We ran r²SCAN+rVV10 and r²SCAN on tetragonal As2BaSi (I-42d) and found that its effective e_33 along the optimum direction is 0.35 C m⁻², its maximum d_33 over all directions is 5.8 pC/N, its maximum shear piezoelectric charge constant is 19.1 pC/N, its hydrostatic d coefficient magnitude is 0.0 pC/N, its effective g_33 along the optimum direction is 40.0 mV m/N and its highest electromechanical coupling constant K² (thickness mode) is 1.2 %.
We ran r2SCAN on trigonal LaO6SbTi (P312) and found that its effective e_33 along the optimum direction is 0.15 C m⁻², its maximum d_33 over all directions is 0.2 pC/N, its maximum shear piezoelectric charge constant is 4.9 pC/N, its hydrostatic d coefficient magnitude is 0.0 pC/N, its effective g_33 along the optimum direction is 0.8 mV m/N and its highest electromechanical coupling constant K² (thickness mode) is 0.0 %.
We ran r²SCAN+U and HSE06 on tetragonal F6MgMnV (P42nm) and found that its effective e_33 along the optimum direction is 0.08 C m⁻², its maximum d_33 over all directions is 0.8 pC/N, its maximum shear piezoelectric charge constant is 1.1 pC/N, its hydrostatic d coefficient magnitude is 0.1 pC/N, its effective g_33 along the optimum direction is 18.1 mV m/N and its highest electromechanical coupling constant K² (thickness mode) is 0.1 %.
When orthorhombic GeSe4Ti (Cmc21) is calculated with r²SCAN+rVV10 and r²SCAN, the effective e_33 along the optimum direction is 0.16 C m⁻², the maximum d_33 over all directions is 4.2 pC/N, the maximum shear piezoelectric charge constant is 7.9 pC/N, the hydrostatic d coefficient magnitude is 2.8 pC/N, the effective g_33 along the optimum direction is 45.8 mV m/N and the highest electromechanical coupling constant K² (thickness mode) is 0.7 %.
We ran r2SCAN on tetragonal AgBGeO4 (I-4) and found that its effective e_33 along the optimum direction is 0.17 C m⁻², its maximum d_33 over all directions is 1.9 pC/N, its maximum shear piezoelectric charge constant is 10.0 pC/N, its hydrostatic d coefficient magnitude is 0.0 pC/N, its effective g_33 along the optimum direction is 27.8 mV m/N and its highest electromechanical coupling constant K² (thickness mode) is 0.3 %.
When trigonal MnO6SeSr (P312) is calculated with r²SCAN+U and HSE06, the effective e_33 along the optimum direction is 0.18 C m⁻², the maximum d_33 over all directions is 1.3 pC/N, the maximum shear piezoelectric charge constant is 2.6 pC/N, the hydrostatic d coefficient magnitude is 0.0 pC/N, the effective g_33 along the optimum direction is 11.4 mV m/N and the highest electromechanical coupling constant K² (thickness mode) is 0.1 %.
When sulvanite-type Cu3NbS4 is calculated with r2SCAN, the effective e_33 along the optimum direction is 0.12 C m⁻², the maximum d_33 over all directions is 2.8 pC/N, the maximum shear piezoelectric charge constant is 4.9 pC/N, the hydrostatic d coefficient magnitude is 0.0 pC/N, the effective g_33 along the optimum direction is 49.5 mV m/N and the highest electromechanical coupling constant K² (thickness mode) is 0.3 %.
When CaSn3S4 (Pm) is calculated with r²SCAN+rVV10 and r²SCAN, the effective e_33 along the optimum direction is 0.98 C m⁻², the maximum d_33 over all directions is 32.5 pC/N, the maximum shear piezoelectric charge constant is 69.5 pC/N, the hydrostatic d coefficient magnitude is 5.2 pC/N, the effective g_33 along the optimum direction is 108 mV m/N and the highest electromechanical coupling constant K² (thickness mode) is 5.3 %.
When wurtzite TeZn (P63mc) is calculated with r²SCAN+rVV10 and r²SCAN, the effective e_33 along the optimum direction is 0.10 C m⁻², the maximum d_33 over all directions is 1.0 pC/N, the maximum shear piezoelectric charge constant is 0.9 pC/N, the hydrostatic d coefficient magnitude is 0.7 pC/N, the effective g_33 along the optimum direction is 11.5 mV m/N and the highest electromechanical coupling constant K² (thickness mode) is 0.1 %.
We ran r²SCAN+rVV10 and r²SCAN on Cu2HgSiTe3S (Cm) and found that its effective e_33 along the optimum direction is 0.51 C m⁻², its maximum d_33 over all directions is 7.0 pC/N, its maximum shear piezoelectric charge constant is 15.0 pC/N, its hydrostatic d coefficient magnitude is 4.9 pC/N, its effective g_33 along the optimum direction is 44.7 mV m/N and its highest electromechanical coupling constant K² (thickness mode) is 1.9 %.
When orthorhombic BaBi2MgSr (Cmc21) is calculated with r²SCAN+rVV10 and r²SCAN, the effective e_33 along the optimum direction is 0.71 C m⁻², the maximum d_33 over all directions is 33.9 pC/N, the maximum shear piezoelectric charge constant is 43.8 pC/N, the hydrostatic d coefficient magnitude is 11.6 pC/N, the effective g_33 along the optimum direction is 178 mV m/N and the highest electromechanical coupling constant K² (thickness mode) is 8.8 %.
When triclinic Ag2AlS4Sb (P1) is calculated with r2SCAN, the effective e_33 along the optimum direction is 1.30 C m⁻², the maximum d_33 over all directions is 37.4 pC/N, the maximum shear piezoelectric charge constant is 75.7 pC/N, the hydrostatic d coefficient magnitude is 14.8 pC/N, the effective g_33 along the optimum direction is 177 mV m/N and the highest electromechanical coupling constant K² (thickness mode) is 12.8 %.